First-principles data

We ran HSE06 on Zn12SiGe5O24 [P1] and found that its calculated band gap is 4.2 eV. We ran PBEsol+DMFT on a sheet of VTeSe4 [C2/m] (3-layer-thick film) and found that its largest lasting moment of a d shell in the paramagnet is 1.441 μB, its largest instantaneous moment of a d shell is 2.189 μB and its mass enhancement of the quasiparticles is 2.614.